Calculated properties

BeZn2SiAsPSe2 (No. 25) | r2SCAN | atomic volume 20 Å3/atom
Ca4DyO5 (I4/m) | HSE06 | atomic volume 14 Å3/atom
LiPdAg6 (No. 225) | r2SCAN | atomic volume 17 Å3/atom
Ti5Ge3O16 (P-4m2) | r2SCAN+U | atomic volume 11 Å3/atom